Calculated properties

1. Mg5Ag6In in #71: HISS DOS within ~0.4 eV of E_F 0.227 states/eV per atom